Simulation summary

Crystal, Symmetry, Case, Functional, Result
wurtzite AlN, -, "tantalum on the aluminum site, charge +1, spin 1/2, about Cs symmetry, nucleus: Al with 4 N at 1.87 to 1.89 Å, 3.22 Å from the atom with the most spin, mean of 2 alike", r2SCAN on HSE06 geometries, aluminum-27 nuclear quadrupole coupling eQV_zz/h -2.93 MHz; Voronoi atomic spin population ρ 0.008 electrons
α-Al2O3, R-3c, "Ga on Al's site next to Mg on Al's site, charge +1, spin 1, about C1 symmetry, nucleus: Al with 6 O at 1.82 to 1.99 Å, 6.59 Å from the atom with the most spin", HSE, aluminum-27 nuclear quadrupole coupling eQV_zz/h -2.53 MHz; η_EFG 0.44; Voronoi atomic spin population ρ -0.008 electrons; s contribution to the site's PAW-sphere spin magnetisation -0.003 electrons; p contribution to the site's PAW-sphere spin magnetisation -0.005 electrons; d-projected spin magnetization within the atom's PAW sphere -0.002 electrons